First-principles data

r2SCAN with spin–orbit coupling run on AgSbF6 (Ia-3), valence-band holes (remark: The holes are so heavy that they may hop rather than move in bands, which the calculation assumes) finished: thermopower at 600 K for a doping level of 1e+18 cm⁻³ = 836 μV/K, thermopower at 600 K for a doping level of 1e+19 cm⁻³ = 638 μV/K, thermopower at 600 K for a doping level of 1e+20 cm⁻³ = 440 μV/K, thermopower at 600 K for a doping level of 1e+21 cm⁻³ = 241 μV/K
r2SCAN with spin–orbit coupling run on epsilon-HfH2 (remark: The undoped crystal's own electrons and holes change the coefficient by 10 μV/K or more up to 10²¹ per cm³ at 300 K, up to 10²¹ at 600 K and up to 10²¹ at 900 K, and the second set's often at heavier doping and lower temperature too. Those values, of which some even have their sign reversed, hang on the overlap, and on giving electrons and holes the same relaxation time. r2SCAN can close a real gap. HSE06 gives these bands no gap) finished: intrinsic charge-carrier density (n_i, 300 K) = 1.3e+21 per cm³, intrinsic charge-carrier density (n_i, 600 K) = 1.4e+21 per cm³, intrinsic charge-carrier density (n_i, 900 K) = 1.6e+21 per cm³